First-principles data

Crystal	Symmetry	Case	Method	Remark	Result
AlB2-type TiB2	P6/mmm, #191	neutral point defect C_{i}, in the boron-rich limit, using a cell of 24 atoms	DFT-LDA	doubtful: it includes the strain energy of another functional's geometry	E_f 5.56 eV
(001)-oriented P1 V1 Zr1 surface	Pnma, #62	11.7 Å thick layer	GGA-PBE	doubtful: it includes the strain energy of another functional's geometry	surface energy σ 2.27 J m⁻²
Cd1 Mg1 Te2	R3m, #160	vanadium on the cadmium site, site fraction 1/7	GGA-PBE	doubtful	total spin magnetic moment of the cell 3.001 Bohr magnetons; largest on-site spin moment 2.497 Bohr magnetons
(111)-oriented fcc Co surface	-	12.2 Å thick layer	r2SCAN meta-GGA	-	density of electronic states g(E) within roughly 0.2 eV on either side of the Fermi level 0.682 states/eV per atom; spin polarization near EF -61.97 %; largest on-site spin moment 1.967 Bohr magnetons
(110)-oriented zinc-blende AlP surface	F-43m, #216	9.7 Å thick layer	GGA-PBE	-	ionisation energy 5.72 eV
H2 K1 Rb1	R-3m, #166	neutral point defect H_{i}, 28-atom supercell	PBE+D3	-	total spin magnetic moment of the cell 1 Bohr magnetons; largest on-site spin moment 0.137 Bohr magnetons
SrMg2N2	P-3m1	neutral Mg vacancy, 30-atom cell	GGA-PBE	-	average outward movement of the atoms coordinating the defect site 0.215 Å; maximum host-atom displacement 0.255 Å
Br1 Cl1 Na2	P4/mmm, #123	neutral point defect Cl_{Br}, 32-atom supercell	GGA-PBEsol	-	average outward movement of the atoms coordinating the defect site -0.067 Å; maximum host-atom displacement 0.068 Å
(11-20)-oriented C1 N1 Nb1 W1 surface	P3m1, #156	8.7 Å thick layer	GGA-PBEsol	-	workfunction 4.40 eV
(010)-oriented Hf1 O4 Sn1 surface	Cmmm, #65	10.3 Å thick layer	GGA-PBE	-	CBM depth below vacuum 5.68 eV
Al1 As1	-	(110)-oriented film, ca. 14 Å thick	GGA-PBE	-	ionisation energy 5.20 eV
(010)-oriented Ge1 Se1 Sn2 Te2 surface	P21/m, #11	4.3 Å thick layer	GGA-PBE	-	surface energy σ 0.14 J m⁻²
InGaAlSb3	P3m1	(11-20) surface, 8.9 Å film	DFT-LDA	doubtful: it includes the strain energy of another functional's geometry	surface energy σ 0.58 J m⁻²
Cd1 Te2 Zn1	R3m, #160	point defect Sb_{Cd}, site fraction 1/7	MACE-MPA-0 (machine-learned potential)	-	ΔE_sub 1.96 eV
(010)-oriented S3 Sb4 Te3 surface	C2/m, #12	4.1 Å thick layer	DFT-LDA	-	surface energy σ 0.29 J m⁻²
K4 S3 Se3	P1, #1	-	PBE+D4	doubtful: it includes the strain energy of another functional's geometry	mixing enthalpy with respect to Cmc21 K2S3 and Cmc21 K2Se3 29.12 meV atom⁻¹
Na3OCl	Pm-3m	P substituting for O, 25% P	GGA-PBE	-	total spin magnetic moment of the cell 1 Bohr magnetons; largest on-site spin moment 0.291 Bohr magnetons
(11-20)-oriented CuPt-ordered InAlP2 surface	R3m, #160	6.1 Å thick layer	GGA-PBE	-	average nearest-neighbor distance 2.404 Å; extent of the slab's atomic coordinates along the surface normal 4.656 Å; separation of the closest pair of atoms 2.340 Å
(100)-oriented B2 Co1 Mn1 surface	Pmn21, #31	7.6 Å thick layer	GGA-PBE	-	density of electronic states g(E) within roughly 0.2 eV on either side of the Fermi level 0.482 states/eV per atom; spin polarization near EF -51.70 %; largest on-site spin moment 2.676 Bohr magnetons
(11-20)-oriented Fe1 Pd1 surface	R-3m, #166	8.1 Å thick layer	GGA-PBE	-	calculated band gap 0.00 eV
As2Se3	-	sheet	HSE06@PBE	-	ionisation energy 5.58 eV
(10-10)-oriented Pb3 Se1 Te2 surface	P-3m1, #164	11.8 Å thick layer	GGA-PBE	-	surface energy σ 0.33 J m⁻²
Mg4SnGeSi2N8	P1	Ga substituting for Si (site 1 of 2), 1 in 4	r2SCAN meta-GGA	-	cell length a 5.149 Å; b-axis lattice constant 5.558 Å; unit cell dimension c 6.634 Å; average of the 4 shortest interatomic distances from the doping site 1.932 Å; relative change in volume per atom 1.850 %
(001)-oriented Mo2 Si6 W1 surface	C222, #21	13.2 Å thick layer	GGA-PBE	-	workfunction 4.18 eV